* rhombohedral AgAsSe₂ in #166: r²SCAN formation energy per atom -0.08 eV/atom [measured: AgAsSe2 (phase not stated): formation enthalpy -54.4 kJ/mol (298 K, EMF)]
* cadmium chromium selenide spinel: PBE formation energy per atom -0.56 eV/atom